DFT results

## orthorhombic CoPt2Ni (Pmmm), (110) surface plane, 8.6 Å slab
PW91 results
density of states within about 0.2 eV of the Fermi level: 1.168 states/eV per atom
spin polarisation near the Fermi level: -62.36 %
largest spin moment on one atom: 1.998 μB

## rhombohedral nickelous oxide (R-3m), neutral Ni vacancy (V_Ni), simulation box of 28 atoms
DFT-PBEsol results
mean outward shift of the defect site's first shell of neighbours: 0.175 Å
largest shift of a host atom: 0.177 Å